Compound & Space group & System & Method & Remark & Result \\
\hline
amorphous Ga2O3 & - & O atom (bonded to 3 Ga; to 4 Ga without the defect; 3.61 Å from the defect) at interstitial H (charge +1; as a hydroxyl; nearest metals Ga at 2.4 Å, Ga at 2.6 Å, Ga at 2.6 Å, Ga at 3.1 Å and Ga at 3.4 Å) & r2SCAN meta-GGA & such values missed their lab check; a learned potential made the glass; includes a lasting rearrangement of the glass & NQCC C_Q for ¹⁷O 5.72 MHz; EFG asymmetry parameter η 0.44 \\
isolated neutral Li–Ge atom pair & - & lowest-lying state found, taken as positive with the positive pole at Ge & scalar-relativistic r2SCAN & - & permanent dipole moment (PDM) at R = 0.3 Å -0.96 D; permanent dipole moment (PDM) at R = 0.35 Å -1.18 D; permanent dipole moment (PDM) at R = 0.4 Å -1.44 D; permanent dipole moment (PDM) at R = 0.45 Å -1.73 D; permanent dipole moment (PDM) at R = 0.5 Å -1.96 D; permanent dipole moment (PDM) at R = 0.6 Å -2.02 D \\
a-In–Ga–Zn–O with cation ratio In:Ga:Zn = 2:1:2 & - & O atom (bonded to 1 In and 3 Zn; 3.69 Å from the defect) at interstitial H (charge -1; as a hydroxyl; nearest metals Zn at 2.3 Å, Zn at 2.4 Å, In at 2.5 Å, In at 2.7 Å and In at 3.3 Å) & r2SCAN meta-GGA & such values missed their lab check; a learned potential made the glass; metals trap two of the electrons, and in HSE06 such forms are almost never as stable as charge +1; includes a lasting rearrangement of the glass & NQCC C_Q for ¹⁷O -1.89 MHz; EFG asymmetry parameter η 0.56 \\
AlN & P63mc & wurtzite structure, under a constant hydrostatic pressure of 8 GPa & r2SCAN meta-GGA & - & length of lattice vector a 3.071 Å; cell length c 4.909 Å \\
a-In–Ga–Zn–O with cation ratio In:Ga:Zn = 4:1:1 & - & Zn atom (bonded to 4 O; to 5 O without the defect; 2.09 Å from the defect) at an O vacancy (charge +2; the missing O was bonded to 3 In and 1 Zn; nearest metals Zn at 2.1 Å, In at 2.4 Å, In at 2.7 Å, In at 2.8 Å and Ga at 3.2 Å) & HSE06 on r2SCAN geometries & such values missed their lab check; a learned potential made the glass; includes a lasting rearrangement of the glass & ⁶⁷Zn NQCC (C_Q) 20.2 MHz \\
hydroxylated (101) face of α-cristobalite (SiO2) bearing 4.9 Q³ silanols per nm² & - & etch step (*O)3Si(SH) + HCl(g) → (*O)3SiCl + H2S(g) (HCl replacing SH), 1.63 nm² supercell & HSE06-D3(BJ)//r2SCAN+rVV10 & - & computed band gap of the thin slab before the reaction step, including surface states 6.45 eV; E_HOMO (slab, before reaction, vs. vacuum) -7.90 eV; E_LUMO − E_vac of the slab before reaction -1.45 eV; computed electronic gap of the thin product slab (surface states included, no gas-phase products present) 7.66 eV; slab HOMO energy vs. vacuum after reaction, with any gas-phase product removed -9.05 eV; E_LUMO − E_vac of the slab (after the step, any gaseous product desorbed) -1.38 eV \\
single Ag adatom on 1L-WSe2 & - & - & transition-state theory on rev-vdW-DF2 with r2SCAN+rVV10's prefactor & the same calculation in r2SCAN+rVV10 missed its lab check on barriers; only a scale, as the barrier is under 3 kT & hopping rate per path in the easiest direction at 25 °C 9.2e+10 s⁻¹; hopping rate per path in the easiest direction at 100 °C 1.4e+11 s⁻¹; hopping rate per path in the easiest direction at 250 °C 2.4e+11 s⁻¹; hopping rate per path in the easiest direction at 400 °C 3.2e+11 s⁻¹ \\
non-crystalline Ta2O5 with 4.7 surface OH groups per square nanometer & - & bis(cyclopentadienyl)ruthenium adsorbed, in-plane cell area 1.27 nm², pressure of the gas 10 Pa & transition-state theory on optB88-vdW//r2SCAN+rVV10 & not checked against measurements; one patch of a glass that a learned potential made; the slab has a lower form & log10 of the equilibrium site occupancy (fraction of sites) by the intact molecule at 250 °C, neglecting reactions -2.0 \\
ligand substitution in water (C2H6O7P2²⁻ + [Sc(H2O)7]³⁺ ⇌ [Sc(C2H6O7P2)(H2O)5]⁺ + 2 H2O) & - & ligand, in any protonation state: 1-hydroxyethane-1,1-diphosphonate & r2SCAN-D4/SMD//B3LYP-D4 with 12 explicit outer waters & the same calculation in ωB97M-V/SMD missed its lab check; the method's mean absolute error on like measurements is 1.9 log units & lg K for complex formation at 25 °C 9.3 \\
an adlayer of atomic Cl on Si/Ti-terminated C54-TiSi2(131) (axes a < b < c) & - & 1.11 nm² cell & RPBE//rev-vdW-DF2 & not checked against measurements; the surface itself rearranges & E_form per adsorbate (mean, 6.3 nm⁻², Cl2(g) reference) -1.95 eV; E_form per adsorbate (mean, 7.2 nm⁻², Cl2(g) reference) -1.83 eV; E_form per adsorbate (mean, 10.9 nm⁻², Cl2(g) reference) -1.33 eV \\
gas-phase dissociative ionization e⁻ + Pd(allyl)(OH) → Pd(allyl)⁺ + OH + 2 e⁻ & - & - & r2SCAN-D4//ωB97X-D3(BJ) & not checked against measurements & thermodynamic threshold energy at 0 K 9.94 eV \\
amorphous Si3N4 film surface with NH2 and NH site densities of 4.3 and 4.3 nm⁻², respectively & - & reaction [CHO2]* + MoO2Cl2 → Cl* + [CHO2]MoO2Cl at a full inhibitor layer of HCOOH (bound by HCOOH + NH2* → CHO2* + NH3; 4.3 per nm²), 1.16 nm² surface unit cell & HSE06-D3(BJ)//r2SCAN+rVV10 & not checked against measurements; its edge-sharing tetrahedra may be unusually reactive; one patch of a glass that a learned potential made; the slab has a lower form & reaction energy including product desorption, relative to the separated reactants 0.41 eV \\